Simulation summary

3C-SiC, Mg_{Si} | DFT (r2SCAN) | minimum Mg–C interatomic distance in charge state -1 2.06 angstrom | off-center distance of the Mg dopant, charge state -1 0.03 angstrom